Simulation summary

MS-B86bl run on LuScO2 (R-3m), (11-20) surface, 6.9 Å film (remark: doubtful: it includes the strain energy of another functional's geometry) finished: surface formation energy = 0.99 J/m2